DFT results

crystal & space group & method & result \\
\hline
TcCeBa2O6 & Fm-3m, cubic & r2SCAN+U & enthalpy of formation -3.01 eV per atom \\
SnAl2F8 & P2/c, monoclinic & DFT-HSE06 & calculated electronic band gap 5.99 eV \\